## reaction N2H4* → 2 NH2* on Ru(0001) precovered with 1.3 (EtCp) per nm², in-plane cell area 1.59 nm²
harmonic transition-state theory on optB88-vdW//rev-vdW-DF2 results
remark: the same calculation in rev-vdW-DF2 missed its lab check on clean surfaces' barriers
log10(kf/s⁻¹) at 200 °C: 11.0
log10(kf/s⁻¹) at 300 °C: 11.4
log10(kf/s⁻¹) at 400 °C: 11.7
log10 of the reverse rate constant in s⁻¹ at 300 °C, per site at unit coverages: -4.4